DFT results

| formula | space group | system | functional | remark | result | expt. |
|---|---|---|---|---|---|---|
| MgZnCdO3 | Cm, #8 | - | SevenNet-l3i5 (machine-learned potential) | - | V/N 13.7 A^3/atom | - |
| Ga5ScN6 | R3, #146 | neutral nitrogen interstitial, supercell size: 24 atoms | DFT-HSE06 | - | theoretical largest spacing between adjacent energy levels near the Fermi level 1.726 eV; theoretical HOMO-LUMO gap 1.726 eV; total spin moment ms of the cell 1 μB; largest on-site spin moment 0.317 μB | - |
| Ag2TaNbO6 | R3, #146 | - | DFT-PBEsol | - | direction-averaged hole mass mh (harmonic mean) 1.759 m_0; Hill shear modulus 40.57 GPa; VRH Young's modulus 112.8 GPa; elastic stiffness constant C11 239.6 GPa; elastic stiffness constant C12 147.2 GPa; elastic stiffness constant C13 133.3 GPa | - |
| InGa3As2Sb2 | P3m1, #156 | - | DFT-r2SCAN | - | cell length a 4.234 Å; lattice constant c 14.07 Å; theoretical density 5.455 g/cm^3; average nearest-neighbour interatomic distance 2.565 Å; minimum atomic pair distance r_min 2.476 Å | - |
| SnGe2SeTe2 | Cm, #8 | - | PET-OMat-S (machine-learned potential) | without LO-TO splitting | highest-frequency Γ mode without LO–TO splitting 156 1/cm | - |
| cadmium metastannate | - | (0001) slab, ≈15-Å-thick layer with the outermost Cd substituted by Zn, indices in the ordered crystal's lattice basis | WC | - | electron affinity 5.54 eV | - |
| (110)-oriented IrMn surface | P4/mmm, #123 | 3.7 Å thick film | DFT (LDA) | - | DOS near EF (about ±0.2 eV) 1.450 states/eV per atom; spin polarisation near the Fermi level 12.94 % | - |
| Si2CGe | R3m, #160 | - | PET-OMat-S (machine-learned potential) | - | V/N 16.1 A^3/atom | - |
| (110)-oriented B3 zinc(II) oxide surface | - | 8.0 Å thick film | TPSS | - | electron affinity 4.49 eV | ZnO (P63mc): electron affinity = 4.35 eV (approximate) |
| (110)-oriented YScN2 surface | P4/mmm, #123 | 9.4 Å thick film | PET-OMAD-S (machine-learned potential) | - | surface energy σ 1.06 J m-2 | - |
| rutile SnO2 | P42/mnm | (110) surface, 6.8 Å film | RPBE | doubtful: it includes the strain energy of another functional's geometry | surface energy σ 0.64 J m-2 | - |
| In2AlAs3 | P3m1, #156 | selenium dopant on an arsenic site (site 5 of 6), site fraction 1/24 | DFT-PBE | - | theoretical HOMO-LUMO gap 0.000 eV | - |